DFT results

[GGA-PBEsol] rhombohedral ordered In0.75Al0.25As [No. 160], point defect Al_As[0] (site 4 of 4), pure-element reservoirs, 32-atom supercell: energy of formation = 2.04 eV
[PW91] trigonal C2 K2 Pd1 [No. 164], point defect V_Pd[0], pure-element reservoirs, 30-atom supercell (remark: doubtful: it includes the strain energy of another functional's geometry): energy of formation = 1.36 eV